Computed values

r²SCAN+rVV10//rev-vdW-DF2 gives AlH3 on the Al/Ru-terminated (110) surface of RuAl (remark: the same calculation in rev-vdW-DF2 missed its lab check on binding energies; the slab's lower magnetic state isn't used) a harmonic free energy of adsorption at 10 Pa and 200 °C of -3.21 eV, a harmonic free energy of adsorption at 10 Pa and 300 °C of -2.98 eV and a harmonic free energy of adsorption at 10 Pa and 400 °C of -2.75 eV.